DFT results

SnLa2BaO6 (R3), [0001] axis strained uniaxially by -3% / r²SCAN+SOC / energy relative to the unstrained cell 3.239 meV/atom / uniaxial stress, positive in tension -2.022 GPa